[r²SCAN+rVV10] MoP(101̄1) deposited on VFeSb(110): shortest interfacial contact distance = 2.20 angstrom, dipole-induced potential shift at the interface = 0.182 eV
[r²SCAN+rVV10] Pd(100) deposited on ε-GaSe(0001): shortest interfacial contact distance = 2.44 angstrom, dipole-induced potential shift at the interface = 0.651 eV
[r²SCAN+rVV10] Mo₂GaC(101̄0) deposited on CaTe(100): shortest interfacial contact distance = 2.84 angstrom, dipole-induced potential shift at the interface = 0.613 eV
[r²SCAN+rVV10] Pnma PtSi(100) on I4/mmm Ba2SnO4(001): shortest interfacial contact distance = 1.68 angstrom, dipole-induced potential shift at the interface = 4.19 eV
[r²SCAN+rVV10] CoSi₂(110) deposited on Li₂PdO₂(001): shortest interfacial contact distance = 2.20 angstrom, dipole-induced potential shift at the interface = 1.51 eV
[r²SCAN+rVV10] CuAu₃(100) deposited on YCuS₂(100): shortest interfacial contact distance = 2.28 angstrom, dipole-induced potential shift at the interface = 0.631 eV
[r²SCAN+rVV10] Pm-3m SrHg(110) on F-43m SiGe(110): shortest interfacial contact distance = 2.86 angstrom, dipole-induced potential shift at the interface = -2.13 eV
[r²SCAN+rVV10] I4/mcm W2B(001) on Pnma SrSnO3(010): shortest interfacial contact distance = 2.04 angstrom, dipole-induced potential shift at the interface = 1.28 eV
[r²SCAN+rVV10] Pm-3m PdCu3(100) on P63mc AlN(11-20): shortest interfacial contact distance = 2.06 angstrom, dipole-induced potential shift at the interface = 0.722 eV
[r²SCAN+rVV10] Au(100) deposited on BiSe₂(100): shortest interfacial contact distance = 2.57 angstrom
[r²SCAN+rVV10] HoHg(100) deposited on BaCu₂O₂(001): shortest interfacial contact distance = 2.07 angstrom, dipole-induced potential shift at the interface = 0.749 eV
[r²SCAN+rVV10] WN(0001) deposited on CsPbF₃(100): shortest interfacial contact distance = 2.04 angstrom, dipole-induced potential shift at the interface = 1.92 eV